First-principles data

| formula | space group | functional | volume [Å³ per atom] |
|---|---|---|---|
| La2PdCuSi4 | Amm2 | DFT-PBE | 19.7 |